{"compound": "K2Se3", "space_group": "Cmc21", "method": "HSE06 + spin-orbit coupling", "ni(900 K) [cm^-3]": 2.5e+16}
{"compound": "calcium lanthanum silver selenide Ca2LaAgSe4", "space_group": "P2/m", "method": "r²SCAN + spin-orbit coupling", "remark": "The undoped crystal's own electrons and holes change the coefficient by 10 μV/K or more up to 10¹⁸ per cm³ at 900 K, and the second set's often at heavier doping and lower temperature too. Those values hang on the gap, and on giving electrons and holes the same relaxation time. r2SCAN usually makes a gap too narrow. HSE06 gives these bands a gap of 1.75 eV", "ni(900 K) [cm^-3]": 7.1e+16}